Relaxed structures from a DFT study of these cases:
- an O vacancy with added NH near the interface of GeO2 on Ge(001)
- an O vacancy near the interface of GeO2 on Ge(001)

They can include metastable forms and reference structures, such as a clean host or a free molecule. Learned potentials proposed many of the starting structures, and made any amorphous part.

A periodic cell (Ge124H7NO62), relaxed in r2SCAN:
194
Lattice="11.3532 0 0 0 11.3532 0 0.4811 -0.3806 28.5721" pbc="T T T"
O 5.001 4.808 0.103
H 4.354 9.272 0.054
O 5.787 0.525 0.584
O 3.152 2.811 0.818
O 8.569 8.22 0.776
H 11.14 5.407 1.006
Ge 7.2 1.351 1.301
Ge 2.023 7.427 1.258
Ge 9.753 9.467 1.292
Ge 1.959 1.638 1.443
Ge 4.271 4.014 1.508
Ge 10.174 4.342 1.518
Ge 3.857 9.159 1.477
Ge 7.442 7.104 1.645
Ge 0.188 8.386 2.636
Ge 8.598 11.18 2.639
Ge 2.933 5.626 2.732
Ge 3.046 11.166 2.7
Ge 0.171 2.74 2.755
Ge 5.907 2.772 2.822
Ge 5.727 8.345 2.85
Ge 8.734 5.584 3.011
Ge 10.063 1.25 4.084
Ge 1.516 9.864 4.139
Ge 4.483 1.242 4.154
Ge 1.545 4.19 4.187
Ge 7.182 9.85 4.163
Ge 7.254 4.154 4.305
Ge 4.387 6.895 4.266
Ge 10.21 7.035 4.252
Ge 3.015 2.715 5.527
Ge 8.701 2.677 5.596
Ge 2.954 8.409 5.574
Ge 8.672 8.446 5.561
Ge 0.107 11.241 5.582
Ge 5.806 5.531 5.7
Ge 0.194 5.575 5.679
Ge 5.848 11.243 5.656
Ge 1.564 1.32 6.961
Ge 10.097 4.126 7.026
Ge 7.263 7.013 7.001
Ge 4.395 9.808 7.013
Ge 10.063 9.834 7.038
Ge 7.28 1.297 7.056
Ge 4.392 4.09 7.06
Ge 1.601 6.995 7.071
Ge 2.972 -0.103 8.392
Ge 0.178 2.72 8.436
Ge 8.661 5.57 8.404
Ge 5.835 8.403 8.438
Ge 11.493 8.403 8.446
Ge 8.674 -0.113 8.491
Ge 5.841 2.7 8.462
Ge 3.008 5.553 8.478
Ge 4.387 1.285 9.846
Ge 7.257 4.167 9.837
Ge 1.584 9.827 9.833
Ge 10.123 1.307 9.88
Ge 1.578 4.129 9.887
Ge 4.444 6.976 9.884
Ge 10.063 6.971 9.853
Ge 7.236 9.815 9.891
Ge 8.697 2.777 11.241
Ge 0.19 -0.137 11.281
Ge 5.77 -0.132 11.277
Ge 3.015 2.71 11.303
Ge 5.847 5.539 11.299
Ge 11.491 5.563 11.264
Ge 3.012 8.43 11.264
Ge 8.657 8.381 11.3
Ge 7.199 1.378 12.566
Ge 1.572 6.999 12.636
Ge 1.623 1.247 12.719
Ge 4.421 4.14 12.742
Ge 10.103 4.16 12.724
Ge 7.228 6.965 12.733
Ge 10.125 9.795 12.691
Ge 4.387 9.819 12.772
Ge 8.612 -0.053 13.889
Ge 5.863 2.703 14.143
Ge 11.559 2.688 14.073
Ge 2.969 5.614 14.075
Ge 11.581 8.375 14.147
Ge 8.679 5.58 14.153
Ge 5.767 8.344 14.165
Ge 2.992 -0.126 14.268
Ge 7.307 9.841 15.32
Ge 10.073 1.228 15.362
Ge 1.659 4.09 15.475
Ge 4.524 1.247 15.648
Ge 7.21 4.212 15.564
Ge 4.293 6.966 15.64
Ge 10.13 6.975 15.586
Ge 1.579 9.765 15.733
Ge 9.156 8.975 16.621
Ge 8.847 2.817 16.746
Ge 10.915 10.764 16.732
Ge 11.436 5.329 16.848
Ge 3.383 3.038 16.921
Ge 6.008 11.096 16.904
Ge 5.706 5.521 17
Ge 2.983 8.387 17.277
O 10.172 4.021 17.416
O 4.531 4.234 17.53
H 6.896 0.607 17.795
N 6.65 6.489 18.114
H 0.586 5.614 18.245
O 8.447 9.035 18.248
O 10.836 0.188 18.348
O 8.45 2.127 18.33
O 2.54 2.492 18.388
H 10.149 3.999 18.422
Ge 4.721 9.697 18.435
O 2.062 7.416 18.535
O 3.978 -0.25 19.244
O 10.66 7.552 19.3
O 6.733 3.854 19.594
O 1.159 9.757 19.643
Ge 6.419 7.228 19.69
Ge 9.202 8.483 19.723
O 5.497 8.76 19.713
Ge 8.217 2.968 19.841
Ge 0.952 8.023 19.762
Ge 11.14 10.821 19.905
Ge 2.675 3.004 20.05
O 9.751 3.861 19.992
O 3.878 4.236 20.306
O 1.169 3.808 20.424
O 7.964 7.603 20.532
O 9.813 9.89 20.585
Ge 5.539 4.464 20.756
Ge 3.999 0.252 20.902
O 11.57 0.762 20.962
O 5.748 6.17 20.991
O 2.925 1.615 21.069
O 8.08 1.949 21.236
O 5.635 0.717 21.328
Ge 11.008 3.893 21.261
O 1.22 7.602 21.44
O 3.484 10.283 21.905
O 10.831 5.453 21.969
Ge 6.566 1.939 22.147
O 5.887 3.551 22.215
O 10.707 2.773 22.547
Ge 11.254 1.112 22.644
O 5.657 8.449 22.564
Ge 11.733 6.736 22.721
O 10.047 0.033 23.233
Ge 4.393 9.515 23.177
O 3.408 2.862 23.623
O 10.402 7.553 23.558
O 1.293 0.998 23.694
O 7.67 6.403 23.666
Ge 6.081 7.169 23.707
O 6.962 1.54 23.778
O 1.658 6.246 23.818
O 4.627 6.14 23.89
H 3.923 3.578 24.017
O 3.18 8.629 24.074
O 4.998 10.828 24.169
Ge 3.143 6.931 24.487
Ge 2.103 2.255 24.603
Ge 9.201 6.718 24.561
O 7.911 10.357 24.596
Ge 6.542 0.094 24.656
Ge 9.508 -0.272 24.878
O 0.976 3.558 24.87
O 10.027 5.243 25.042
O 5.994 8.197 25.144
O 10.461 9.78 25.526
H 9.48 0.969 25.744
O 2.796 1.542 26.04
Ge 11.207 4.319 25.954
O 8.708 7.615 25.995
O 3.049 6.672 26.219
O 6.41 0.663 26.306
O 1.675 10.217 26.445
Ge 7.06 7.987 26.494
O 10.356 3.009 26.764
O 11.801 7.741 26.871
Ge 11.51 9.457 26.859
Ge 2.64 0.159 27.079
O 0.808 5.12 27.195
O 6.368 6.588 27.27
Ge 1.718 6.629 27.387
O 6.883 9.43 27.471
O 4.174 10.764 27.471
O 8.115 4.354 27.641
Ge 5.918 10.912 27.555
Ge 9.345 3.217 28.196
Ge 6.937 5.403 28.43
O 10.79 9.915 28.393
O 1.759 0.64 28.512
O 8.583 1.646 28.499

A periodic cell (Ge124H7NO62), relaxed in r2SCAN:
194
Lattice="11.3532 0 0 0 11.3532 0 0.4811 -0.3806 28.5721" pbc="T T T"
O 4.994 4.83 0.106
H 4.342 9.284 0.057
O 5.788 0.556 0.578
O 3.149 2.827 0.819
O 8.568 8.231 0.78
H 11.134 5.43 1.017
Ge 7.204 1.366 1.306
Ge 2.024 7.437 1.277
Ge 9.753 9.474 1.303
Ge 1.958 1.651 1.442
Ge 4.269 4.028 1.51
Ge 10.17 4.361 1.525
Ge 3.853 9.171 1.483
Ge 7.439 7.115 1.648
Ge 0.184 8.395 2.647
Ge 8.594 11.189 2.644
Ge 2.932 5.635 2.743
Ge 3.041 11.179 2.705
Ge 0.167 2.752 2.753
Ge 5.904 2.786 2.823
Ge 5.724 8.357 2.853
Ge 8.727 5.598 3.018
Ge 10.057 1.264 4.085
Ge 1.508 9.879 4.143
Ge 4.477 1.258 4.155
Ge 1.538 4.201 4.191
Ge 7.175 9.863 4.167
Ge 7.245 4.169 4.308
Ge 4.383 6.909 4.272
Ge 10.203 7.048 4.26
Ge 3.007 2.727 5.53
Ge 8.692 2.691 5.596
Ge 2.946 8.424 5.575
Ge 8.663 8.46 5.566
Ge 0.098 11.256 5.585
Ge 5.799 5.545 5.706
Ge 0.185 5.587 5.682
Ge 5.84 11.257 5.657
Ge 1.553 1.335 6.963
Ge 10.082 4.142 7.027
Ge 7.255 7.028 7.006
Ge 4.383 9.824 7.013
Ge 10.052 9.85 7.041
Ge 7.27 1.313 7.056
Ge 4.38 4.105 7.063
Ge 1.591 7.009 7.071
Ge 2.959 -0.089 8.393
Ge 0.161 2.736 8.432
Ge 8.651 5.586 8.41
Ge 5.82 8.418 8.435
Ge 11.481 8.415 8.446
Ge 8.661 -0.096 8.491
Ge 5.831 2.716 8.462
Ge 2.993 5.568 8.479
Ge 4.373 1.303 9.843
Ge 7.24 4.185 9.841
Ge 1.569 9.84 9.832
Ge 10.105 1.329 9.879
Ge 1.554 4.146 9.883
Ge 4.429 6.992 9.882
Ge 10.055 6.986 9.859
Ge 7.218 9.83 9.885
Ge 8.682 2.799 11.245
Ge 5.754 -0.118 11.272
Ge 11.528 -0.117 11.271
Ge 2.99 2.726 11.292
Ge 5.824 5.557 11.302
Ge 11.477 5.574 11.277
Ge 2.996 8.44 11.262
Ge 8.638 8.398 11.294
Ge 7.175 1.395 12.558
Ge 1.564 7.014 12.646
Ge 1.604 1.266 12.711
Ge 4.38 4.162 12.734
Ge 10.082 4.177 12.739
Ge 7.218 6.975 12.73
Ge 10.101 9.821 12.672
Ge 4.366 9.838 12.766
Ge 8.603 -0.021 13.879
Ge 5.803 2.709 14.113
Ge 11.55 2.701 14.072
Ge 2.933 5.611 14.11
Ge 11.545 8.397 14.118
Ge 8.661 5.609 14.169
Ge 5.766 8.376 14.152
Ge 2.969 -0.111 14.261
Ge 7.3 9.876 15.311
Ge 10.044 1.269 15.357
Ge 1.583 4.122 15.516
Ge 7.196 4.157 15.511
Ge 4.484 1.27 15.649
Ge 4.252 7.038 15.633
Ge 10.153 6.992 15.584
Ge 1.523 9.79 15.702
Ge 9.15 8.988 16.592
Ge 10.881 10.802 16.721
Ge 8.88 2.884 16.751
Ge 5.999 -0.218 16.89
Ge 3.312 3.048 16.924
Ge 11.296 5.273 16.912
Ge 5.639 5.474 16.857
O 9.927 4.203 17.271
Ge 2.906 8.42 17.263
O 4.486 4.255 17.5
H 6.868 0.629 17.816
N 6.644 6.353 18.147
O 8.405 8.956 18.216
O 10.857 0.203 18.346
O 8.472 2.118 18.308
H 0.5 5.583 18.283
H 7.468 5.775 18.299
O 2.513 2.503 18.415
Ge 4.668 9.723 18.367
O 2.049 7.427 18.541
O 3.971 11.095 19.249
O 10.65 7.556 19.33
O 6.852 3.904 19.596
O 5.414 8.665 19.593
Ge 6.396 7.229 19.738
Ge 9.198 8.498 19.701
O 1.142 9.751 19.67
Ge 8.328 2.96 19.824
Ge 0.946 8.016 19.784
Ge 11.136 10.836 19.904
Ge 2.682 2.992 20.084
O 9.758 3.905 20.123
O 3.952 4.172 20.262
O 7.96 7.585 20.501
O 9.766 9.927 20.544
O 1.237 3.829 20.569
Ge 5.599 4.413 20.737
Ge 4.013 0.234 20.912
O 11.579 0.764 20.968
O 5.732 6.138 20.974
O 2.943 1.592 21.088
O 8.108 1.869 21.167
O 5.657 0.672 21.325
Ge 11.024 3.886 21.326
O 1.237 7.585 21.453
O 3.514 10.242 21.892
Ge 6.628 1.889 22.109
O 10.862 5.434 22.073
O 5.944 3.502 22.191
O 10.733 2.749 22.61
O 5.687 8.424 22.565
Ge 11.285 1.095 22.66
Ge 0.416 6.735 22.761
O 10.103 -0.021 23.234
Ge 4.426 9.504 23.178
O 3.433 2.867 23.629
O 10.444 7.571 23.596
O 1.332 0.982 23.702
O 7.025 1.508 23.747
O 7.709 6.42 23.688
Ge 6.119 7.177 23.747
O 4.671 6.145 23.939
O 1.701 6.258 23.855
H 3.949 3.575 24.035
O 3.224 8.632 24.098
O 5.037 10.83 24.145
Ge 3.183 6.938 24.527
Ge 6.582 0.083 24.646
Ge 2.13 2.251 24.606
Ge 9.242 6.73 24.591
O 7.946 10.34 24.604
Ge 9.543 -0.285 24.878
O 1.007 3.554 24.89
O 10.056 5.254 25.081
O 6.035 8.233 25.16
O 10.481 9.773 25.554
H 9.514 0.972 25.721
O 2.826 1.538 26.042
Ge 11.239 4.317 25.973
O 8.737 7.621 26.025
O 6.438 0.663 26.291
O 3.083 6.693 26.259
Ge 7.092 8.005 26.518
O 1.7 10.206 26.461
O 10.374 3.014 26.78
O 0.464 7.736 26.898
Ge 11.534 9.453 26.882
Ge 2.661 0.158 27.081
O 0.847 5.113 27.212
O 6.382 6.6 27.268
Ge 1.74 6.63 27.414
O 6.909 9.444 27.498
O 4.199 10.764 27.46
O 8.109 4.352 27.644
Ge 5.939 10.926 27.551
Ge 9.35 3.228 28.202
Ge 6.939 5.412 28.432
O 10.811 9.921 28.412
O 1.774 0.642 28.509
O 8.599 1.654 28.509

A periodic cell (Ge124H7NO62), relaxed in HSE06:
194
Lattice="11.3532 0 0 0 11.3532 0 0.4811 -0.3806 28.5721" pbc="T T T"
O 4.994 4.844 0.147
H 4.318 9.302 0.077
O 5.806 0.533 0.575
O 8.575 8.237 0.816
O 3.148 2.826 0.861
H 11.151 5.428 1.034
Ge 7.2 1.348 1.324
Ge 2.023 7.426 1.296
Ge 9.76 9.474 1.331
Ge 1.959 1.648 1.464
Ge 4.268 4.026 1.534
Ge 10.178 4.362 1.539
Ge 3.847 9.168 1.508
Ge 7.444 7.115 1.659
Ge 0.185 8.387 2.666
Ge 3.035 11.175 2.728
Ge 8.594 11.184 2.667
Ge 0.164 2.747 2.768
Ge 5.901 2.772 2.836
Ge 2.93 5.632 2.763
Ge 5.724 8.35 2.867
Ge 8.728 5.593 3.03
Ge 10.057 1.259 4.1
Ge 4.474 1.251 4.172
Ge 1.535 4.194 4.205
Ge 1.505 9.87 4.16
Ge 7.173 9.855 4.182
Ge 7.245 4.16 4.316
Ge 4.383 6.906 4.286
Ge 10.202 7.042 4.275
Ge 3.006 2.722 5.54
Ge 8.693 2.686 5.605
Ge 2.945 8.419 5.586
Ge 8.662 8.454 5.576
Ge 0.095 11.249 5.598
Ge 5.799 5.537 5.713
Ge 0.184 5.58 5.694
Ge 5.839 11.251 5.67
Ge 1.552 1.329 6.97
Ge 10.081 4.135 7.036
Ge 7.255 7.02 7.011
Ge 4.382 9.818 7.023
Ge 7.27 1.308 7.064
Ge 4.38 4.098 7.07
Ge 1.591 7.003 7.08
Ge 10.049 9.844 7.051
Ge 2.958 -0.094 8.399
Ge 0.161 2.728 8.437
Ge 8.65 5.581 8.416
Ge 5.821 8.41 8.439
Ge 8.66 -0.102 8.498
Ge 5.83 2.71 8.467
Ge 2.993 5.561 8.484
Ge 11.479 8.409 8.452
Ge 4.372 1.298 9.847
Ge 7.239 4.18 9.844
Ge 1.568 9.835 9.835
Ge 10.105 1.323 9.883
Ge 1.554 4.139 9.886
Ge 4.429 6.987 9.883
Ge 10.054 6.981 9.864
Ge 7.217 9.823 9.889
Ge 8.682 2.794 11.244
Ge 5.753 -0.124 11.272
Ge 11.526 -0.124 11.272
Ge 2.989 2.72 11.294
Ge 5.822 5.551 11.301
Ge 11.477 5.568 11.277
Ge 2.997 8.435 11.26
Ge 8.637 8.393 11.296
Ge 7.177 1.389 12.553
Ge 1.566 7.007 12.641
Ge 1.604 1.258 12.71
Ge 4.38 4.157 12.733
Ge 10.083 4.17 12.737
Ge 7.215 6.97 12.727
Ge 10.101 9.816 12.675
Ge 4.364 9.832 12.764
Ge 8.603 -0.024 13.879
Ge 5.804 2.701 14.104
Ge 11.549 2.695 14.068
Ge 2.933 5.608 14.106
Ge 5.764 8.371 14.146
Ge 11.549 8.391 14.11
Ge 8.659 5.603 14.16
Ge 2.967 -0.119 14.257
Ge 7.294 9.874 15.306
Ge 10.041 1.269 15.356
Ge 1.581 4.117 15.508
Ge 7.195 4.15 15.501
Ge 4.482 1.265 15.636
Ge 4.253 7.037 15.626
Ge 10.152 6.988 15.565
Ge 1.522 9.781 15.694
Ge 9.154 8.985 16.572
Ge 8.88 2.886 16.749
Ge 10.883 10.798 16.71
Ge 5.638 5.467 16.844
Ge 5.991 -0.22 16.887
Ge 3.312 3.04 16.908
Ge 11.29 5.271 16.895
O 9.926 4.204 17.253
Ge 2.905 8.414 17.256
O 4.483 4.249 17.463
H 6.864 0.632 17.806
N 6.642 6.325 18.137
O 8.424 8.93 18.194
O 10.873 0.175 18.341
O 8.463 2.128 18.302
H 0.504 5.593 18.259
H 7.458 5.741 18.29
O 2.54 2.483 18.401
Ge 4.664 9.719 18.363
O 2.047 7.42 18.525
O 10.652 7.542 19.325
O 3.984 11.072 19.271
O 6.86 3.904 19.605
O 5.426 8.643 19.553
Ge 6.399 7.212 19.715
Ge 9.201 8.481 19.682
O 1.137 9.72 19.663
Ge 8.326 2.955 19.823
Ge 0.946 7.991 19.772
Ge 11.146 10.811 19.897
Ge 2.691 2.977 20.064
O 9.758 3.885 20.131
O 3.958 4.153 20.242
O 1.231 3.79 20.53
O 7.959 7.573 20.471
O 9.769 9.909 20.514
Ge 5.596 4.41 20.726
Ge 4.025 0.226 20.924
O 5.725 6.131 20.946
O 11.615 0.71 20.976
O 2.968 1.592 21.077
O 8.095 1.871 21.162
O 5.657 0.677 21.342
Ge 11.037 3.86 21.313
O 1.221 7.559 21.438
O 3.536 10.247 21.918
Ge 6.626 1.896 22.112
O 10.899 5.393 22.083
O 5.941 3.502 22.175
O 10.758 2.709 22.581
O 5.682 8.404 22.578
Ge 11.33 1.07 22.659
Ge 0.42 6.716 22.756
Ge 4.443 9.497 23.196
O 10.175 -0.055 23.256
O 10.44 7.529 23.592
O 1.376 1.002 23.696
O 3.442 2.907 23.674
O 7.703 6.401 23.689
Ge 6.117 7.157 23.749
O 7.013 1.525 23.75
O 1.713 6.272 23.844
O 4.668 6.139 23.952
H 3.951 3.615 24.08
O 3.249 8.625 24.12
O 5.073 10.811 24.155
Ge 3.185 6.934 24.537
Ge 2.141 2.265 24.626
Ge 9.233 6.703 24.587
O 7.967 10.373 24.593
Ge 6.599 0.099 24.651
Ge 9.569 -0.288 24.883
O 0.992 3.537 24.918
O 10.044 5.24 25.102
O 6.044 8.206 25.158
O 10.457 9.771 25.617
H 9.549 0.988 25.7
Ge 11.228 4.308 25.991
O 8.724 7.599 26.01
O 2.822 1.549 26.061
O 6.45 0.65 26.3
O 3.067 6.677 26.262
Ge 7.09 7.987 26.517
O 1.681 10.246 26.467
O 10.365 3.016 26.805
O 0.497 7.761 26.947
Ge 11.542 9.467 26.916
Ge 2.668 0.169 27.094
O 0.828 5.125 27.215
O 6.395 6.589 27.279
Ge 1.743 6.621 27.429
O 6.888 9.426 27.483
O 4.204 10.772 27.454
Ge 5.942 10.915 27.553
O 8.097 4.327 27.69
Ge 9.35 3.218 28.227
Ge 6.937 5.407 28.448
O 1.798 0.642 28.528
O 10.842 9.918 28.455
O 8.619 1.647 28.558
